Computed values

Q: What does RPBE//rev-vdW-DF2 give for CoCp(CO) adsorbed on Co(0001) (remark: the same calculation in rev-vdW-DF2 missed its lab check)?
A: The formation energy w.r.t. Co(s) + CH4(g) + H2O(g) + H2(g) is 7.94 eV.

Task: estimate the r2SCAN+rVV10//rev-vdW-DF2 result for the surface reaction CH3CH2CH_ads → CH3CH2C_ads + H_ads on single-crystal Rh(111) (remark: not checked against measurements; the slab's lower magnetic state isn't used).
Answer: reaction energy at infinite separation of the adsorbed species -0.83 eV

Q: What does rev-vdW-DF2 give for the reaction Ti(N(CH3)2)2(NH3)(Cp)* → Ti(N(CH3)2)2(NH2)(Cp)* + H* on N/Ti-terminated TiN(100) (remark: this method missed its lab check; the barrier may be too low, as DFT didn't follow the whole path)?
A: The intrinsic activation energy of the surface step, from the adsorbed reactant is 0.96 eV.

Q: What does HSE06 + transition-state theory with r2SCAN prefactors give for interstitial H in amorphous In-Ga-Zn-O with an In:Ga:Zn atomic ratio of 2:1:2 (mean over sites) (remark: a learned potential made the glass; not checked against measurements; in r2SCAN it would probably ionise first at some sites)?
A: The log10 of the jump rate in Hz at 100 °C, lowest-barrier H hop between metal neighbours, charge state -1 is 1.7, the log10 of the jump rate in Hz at 250 °C, lowest-barrier H hop between metal neighbours, charge state -1 is 5.0 and the log10 of the jump rate in Hz at 400 °C, lowest-barrier H hop between metal neighbours, charge state -1 is 6.8.

Task: estimate the r2SCAN on HSE06 geometries result for the complex formed by interstitial nitrogen and interstitial oxygen (N_i–O_i) in Si (charge 0, spin 1/2, about Cs symmetry, nucleus: N with 3 Si at 1.72 to 1.75 Å, part of the defect, 1.72 Å from the atom with the most spin) (remark: this charge is never the stable one; in a test radical the isotropic part was over 25% off the all-electron value).
Answer: isotropic hyperfine parameter A_iso of ¹⁴N 8.58 MHz and dipolar hyperfine coupling T of ¹⁴N (A∥ = A_iso + 2T) 0.78 MHz

Q: What does r2SCAN+rVV10 give for polar orthorhombic (Pca21) Hf0.5Zr0.5O2 with La on 6.25% of the cation sites and Ta on 6.25% of the cation sites (stress-free, one quasi-random Hf14Zr14La2Ta2O64 cell) (remark: not checked against measurements)?
A: The computed bandgap (counting any defect levels) is 4.13 eV.

Q: What does B2GP-PLYP-D3(BJ)//ωB97X-D3(BJ) give for gaseous AlCl2(OEt) (name: dichloro(ethoxo)aluminium) (remark: not checked against measurements)?
A: The IP_vert is 10.97 eV, the adiabatic ionisation potential (AIP) is 10.14 eV, the electron affinity E(optimized neutral) − E(optimized anion) is 0.87 eV and the E(neutral) − E(anion) at the anion's equilibrium geometry is 2.31 eV.

Task: estimate the LAK on r2SCAN geometries result for an O atom (bonded to 1 In and 2 Zn at 1.93 to 2.05 Å) in amorphous In-Ga-Zn-O (In:Ga:Zn = 3:1:2) (defect-free, quenched sample 6) (remark: such values missed their lab check; a learned potential made the glass).
Answer: C_Q(¹⁷O) 2.69 MHz

Task: estimate the r2SCAN+rVV10 result for a free-standing (100) slab of monoclinic (P21/c) Hf0.5Zr0.5O2 with 6 cation layers (Hf and Zr in alternate planes, with 1 × (3 O replaced by 2 N) on each face per 27 Å² cell) (remark: not checked against measurements).
Answer: surface energy γ (mean of both faces, relative to the crystal and free NH3 and H2O at 0 K) 5.05 J/m2, relative energy (references: monoclinic P21/c bulk, free NH3 and free H2O, 0 K) 1443.1 meV per cation, substitution energy relative to the bare film per 3 O replaced with 2 N, with NH3 as reactant and H2O as product (negative if favourable) 5.124 eV, magnitude of the vacuum-level step across the film 0.01 eV and shift in bulk-based ionization potential from the bare-slab value (averaged over both surfaces) -1.88 eV

Q: What does LAK give for B2 HfRu in #221 (r2SCAN structure)?
A: The ⟨vF⟩ is 8.26 ×10⁵ m/s.

Task: estimate the PBE0-D3(BJ) result for gaseous AlMe2(dmp) (dmp: 3-dimethylaminopropyl).
Answer: min. d(Al-C) (central atom–ligand) 1.981 angstrom, upper end of the range of central Al to ligand C distances 2.002 angstrom, r(Al-N) between the central atom and the ligand 2.091 angstrom, IAO partial charge of the central Al atom 1.03 e and atoms-in-molecules (AIM) charge of the central Al atom 2.34 e

Q: What does PBE0-D3(BJ)//ωB97X-D3(BJ) give for the gas-phase dissociative ionization e⁻ + APTES → Si(OEt)3⁺ + NH2CH2CH2CH2 + 2 e⁻ (parent molecule: (3-aminopropyl)triethoxysilane) (remark: not checked against measurements)?
A: The thermochemical onset at 0 K is 9.74 eV.

Task: estimate the detailed balance with unit sticking on rev-vdW-DF2 result for WOI4 adsorbed on Si-terminated tetragonal WSi2(112) (remark: this method missed its lab check on binding energies; the surface itself rearranges; some starts fell apart, so it may be short-lived).
Answer: lg(k_des/s⁻¹) at T = 200 °C -20.0, lg(k_des/s⁻¹) at T = 300 °C -13.4 and lg(k_des/s⁻¹) at T = 400 °C -8.7

Q: What does rev-vdW-DF2 give for the reaction MoBr2* + H* → MoBr* + HBr* on Mo(321) (remark: this method puts whole depositions too far uphill)?
A: The reaction energy at infinite separation of the adsorbed species is 2.45 eV.

Task: estimate the HISS result for a C dangling bond (backed by three Si) near the interface of Al2O3 on 4H-SiC(0001) (1.1 Å into the 4H-SiC from interface 2, the C face, (000-1), of 4H-SiC against Al2O3) (remark: one site in one model; one charge is only metastable; the same calculation in HSE06 failed its lab check).
Answer: E(+1/0) − EV in terms of the 4H-SiC valence band edge -0.06 eV

Q: What does GGA-PBEsol give for MoNi3 in Pmmn (with the a axis shorter than b) (remark: not checked against measurements)?
A: The AFS (sum of spin-up and spin-down) is 30.0 Å⁻², the ⟨vF⟩ is 3.04 ×10⁵ m/s and the density of states at the Fermi level is 0.830 states/(eV atom).